First-principles data

| Formula | Space group | System | Theory | Remark | Result |
|---|---|---|---|---|---|
| MgCd3Se4 | P3m1 | - | rev-vdW-DF2 | - | theoretical largest energy gap near the Fermi level 0.772 eV; theoretical highest occupied to lowest unoccupied eigenvalue gap 0.772 eV |
| RhNi₃Se₈ | P-3m1, trigonal | - | r2SCAN+rVV10 | - | electronic DOS in a window of about ±0.4 eV centered on the Fermi energy 0.361 states/eV per atom |
| K₂AuI₅ | C2/m, monoclinic | - | DFT (PBEsol) | - | cell volume per atom 41.0 Å³ per atom |
| BaZnIn3 | I4mm | neutral B interstitial, 25-atom cell | DFT (PBEsol) | - | electronic DOS in a window of about ±0.4 eV centered on the Fermi energy 0.330 states/eV per atom |
| In₅Al₃P₇As | R3m, rhombohedral | neutral As-on-P antisite (site 2 of 7), simulation box of 64 atoms | Hartree-Fock | - | theoretical largest energy gap near the Fermi level 6.667 eV; theoretical highest occupied to lowest unoccupied eigenvalue gap 6.667 eV |
| filled skutterudite BaPt₄Ge₁₂ | - | - | r2SCAN meta-GGA | - | electronic DOS in a window of about ±0.4 eV centered on the Fermi energy 0.485 states/eV per atom |
| CuInSeS | Cc, monoclinic | - | PET-OMat-S (machine-learned potential) | - | E_f -0.46 eV per atom |
| ZrIrIn₅ | P4/mmm, tetragonal | neutral Zr-on-In antisite (12-fold site), simulation box of 28 atoms | HSE06 hybrid DFT | - | electronic DOS in a window of about ±0.4 eV centered on the Fermi energy 0.359 states/eV per atom |
| Sr₂Ag₂PBi | P3m1, trigonal | (11-20) face, 9.3 Å slab | HISS | - | IP 4.20 eV |
| Sr₆Sb₃O₂ | I4/mmm, tetragonal | - | MACE-MPA-0 (machine-learned potential) | - | Hill shear modulus 24.41 GPa; isotropic Young's modulus in the Voigt–Reuss–Hill (VRH) scheme 59.61 GPa; second-order elastic constant C11 61.60 GPa; second-order elastic constant C12 23.97 GPa; second-order elastic constant C13 18.24 GPa; second-order elastic constant C33 76.96 GPa |
| LaGaTeS | Pm | - | PET-MAD-S 1.6+D3(BJ) (machine-learned potential) | - | Hill shear modulus 23.60 GPa; isotropic Young's modulus in the Voigt–Reuss–Hill (VRH) scheme 60.56 GPa; maximum zone-centre phonon frequency ω_max of the modelled cell 259.1 cm^-1; ν (Hill average) 0.283; aggregate compressional wave velocity VP 3.664 km s⁻¹; transverse elastic wave velocity in the polycrystal 2.015 km s⁻¹ |
| Pd2Au8Al | C2/m | - | EAM (force field) | without LO-TO splitting | highest phonon wavenumber at q = 0 (without LO–TO splitting) 218 cm^-1 |